Calculated properties

α-cristobalite SiO2(101) with 4.9 single silanols per nm², band of the symmetric Hf-O stretch of O bonded to C and Hf (one mode per cell) at the reacting site after the step O-Hf(OMe)3* → O-HfH(OMe)2* + H2C=O (earlier: Hf(OMe)4 monomer binds at O-H and loses OMe as MeOH), 1.6 nm² cell
functional: r²SCAN+rVV10
remark: the product may have lower forms; less sure, as it couples to atoms that were held
relative contribution of the named vibration to the band: 72 %

hydroxyl-terminated α-Al₂O₃(0001) (15.3 μ-OH/nm²), band of the rock of CH3 bonded to Si (mixed with the antisymmetric Si-C stretch of CH3 bonded to Si; the 3rd highest in wavenumber of 3 such; one mode per cell) at the reacting site before the step O-SiMe3* + ZnEt2 → O-ZnEt* + SiMe3Et (earlier: SiMe3(NMe2) binds at O-H and loses NMe2 as HNMe2), lateral cell size 1.4 nm²
functional: r²SCAN+rVV10
relative contribution of the named vibration to the band: 60 %

β-Si₃N₄(0001) (NH₂: 6.0 nm⁻², NH: 6.0 nm⁻²), band of the bend of NH bonded to two Si (mixed with the antisymmetric Si-N stretch of NH bonded to two Si; the 2nd highest in wavenumber of 3 such; one mode per cell) at the reacting site after the step N-H* + HfI4 → N-HfI3* + HI, lateral cell size 1.5 nm²
functional: r²SCAN+rVV10
remark: the product may have lower forms
relative contribution of the named vibration to the band: 74 %

amorphous InGaZnO₄ with 6.9 OH/nm², band of the rock of CH3 bonded to Al (the higher in wavenumber of 2 such; 2 modes per cell) at the reacting site after the step O-H* + AlMe3 → O-AlMe2* + CH4, lateral cell size 1.2 nm²
functional: r²SCAN+rVV10
remark: one small patch, and a learned potential made the glass; the product may have lower forms
relative contribution of the named vibration to the band: 65 %